| compound | symmetry | case | theory | remark | result |
|---|---|---|---|---|---|
| diamond (C) | - | interstitial zinc atom, neutral | r2SCAN + T-matrix and Boltzmann transport | this method missed its lab check; rough, as it's largely extrapolated to long waves | lattice thermal conductivity (LTC) with 1 × 10^21 defects/cm^3 at T = 300 K 130 W m-1 K-1 |
| 3C-SiC | - | substitutional hafnium impurity at the silicon site, neutral | r2SCAN + T-matrix and Boltzmann transport | this method missed its lab check | 300 K lattice thermal conductivity at a defect density of 1E17 cm-3 498 W m-1 K-1; phonon heat conductivity for 1 × 10¹⁸ defects per cubic centimetre at 300 K 465 W m-1 K-1; lattice thermal conductivity at 300 K for a defect concentration of 1 × 10¹⁹ cm⁻³ 361 W m-1 K-1; lattice thermal conductivity at 300 K for a defect concentration of 1 × 10²⁰ cm⁻³ 170 W m-1 K-1 |
| wurtzite AlN | P63mc | averaged over directions | HSE06 (partly with r2SCAN force constants) + Boltzmann transport (3- and 4-phonon and isotope scattering) | only informally compared with measurements | phonon thermal conductivity at 300 K with mean free paths limited to 20 nm by boundary scattering 36.8 W m-1 K-1; phonon thermal conductivity at 300 K with mean free paths limited to 100 nm by boundary scattering 102 W m-1 K-1; phonon thermal conductivity at 300 K with mean free paths limited to 1000 nm by boundary scattering 225 W m-1 K-1 |
| α-Al2O3 | R-3c | Re on Al's site, charge +1, 3 unpaired electrons, no free-carrier scattering, averaged over directions | HSE06 (partly with r2SCAN force constants) + T-matrix and Boltzmann transport | the same calculation in r2SCAN missed its lab check on dopants that give free carriers; the defect's scattering is probably a little low; leaves out scattering by the defect's spin or reorientation; may not be converged in the phonon mesh | 300 K lattice thermal conductivity at a defect density of 1E17 cm-3 37.3 W m-1 K-1; phonon heat conductivity for 1 × 10¹⁸ defects per cubic centimetre at 300 K 37.0 W m-1 K-1; lattice thermal conductivity at 300 K for a defect concentration of 1 × 10¹⁹ cm⁻³ 34.5 W m-1 K-1; lattice thermal conductivity at 300 K for a defect concentration of 1 × 10²⁰ cm⁻³ 24.7 W m-1 K-1; lattice thermal conductivity (LTC) with 1 × 10^21 defects/cm^3 at T = 300 K 10.6 W m-1 K-1 |
| ZnInGaO4 | R3m, no. 160 | substitutional tantalum impurity at the zinc site, ordered model, charge +3, no free-carrier scattering, 1e20 defects/cm³ | r2SCAN + T-matrix and Boltzmann transport | this method missed its lab check on dopants that give free carriers; the defect's scattering is probably a little low; the real, disordered material conducts heat much less well | lattice thermal conductivity perpendicular to the c axis at 300 K 17.9 W m-1 K-1; κ_L ∥ c at 300 K 13.6 W m-1 K-1 |
| Ge | - | calcium at a substitutional site, charge -2, Ca relaxed off the site, like an interstitial beside a vacancy, no free-carrier scattering | HSE06 (partly with r2SCAN force constants) + T-matrix and Boltzmann transport | the same calculation in r2SCAN missed its lab check on dopants that give free carriers; rough, as it's largely extrapolated to long waves; from a small supercell, whose images affect the defect strongly | lattice thermal conductivity (LTC) with 1 × 10^21 defects/cm^3 at T = 300 K 8.64 W m-1 K-1 |
| GaAs | - | substitutional oxygen impurity at the arsenic site, neutral, 1 unpaired electron, O relaxed off the site, 1e20 defects/cm³ | r2SCAN + T-matrix and Boltzmann transport | this method missed its lab check; leaves out scattering by the defect's spin or reorientation | phonon thermal conductivity at 300 K with mean free paths limited to 20 nm by boundary scattering 5.27 W m-1 K-1; phonon thermal conductivity at 300 K with mean free paths limited to 100 nm by boundary scattering 9.41 W m-1 K-1; phonon thermal conductivity at 300 K with mean free paths limited to 1000 nm by boundary scattering 14.6 W m-1 K-1 |